Simulation summary

BaNi8As4 (No. 87), (101) surface plane, no spin by DFT-r2SCAN → work function 3.64 eV
CrZr2S4 (C2/m) by DFT-r2SCAN → bulk modulus 69 GPa